We ran rev-vdW-DF2 on the reaction HCHO* → CH2* + O* on Mo(110) precovered with 1.1 PhMe per nm² (1.75 nm² cell) (remark: this method missed its lab check on clean surfaces' barriers; the clean surface's cell may differ in width) and found that its transition-state destabilization relative to the clean surface, both energies referenced to the gas (positive = less stable) is -0.02 eV.
When the reaction chd* → cyclo[CH2CHCHCHCHCH]* + H* on Ir(111) precovered with 1.9 hfac per nm² (1.61 nm² cell, chd: 1,3-cyclohexadiene, hfac: hexafluoroacetylacetonate) is calculated with rev-vdW-DF2 (remark: this method missed its lab check on clean surfaces' barriers; the clean surface's cell may differ in width), the transition-state destabilization relative to the clean surface, both energies referenced to the gas (positive = less stable) is 0.04 eV.